At the r2SCAN+rVV10 level, Cl8Ga2LiTl (R-3, no. 148) shows a mean Li Bader volume of 3.8 Å^3, a mean Tl Bader volume of 31.9 Å^3, a mean Ga Bader volume of 10.8 Å^3 and a mean Cl Bader volume of 29.5 Å^3.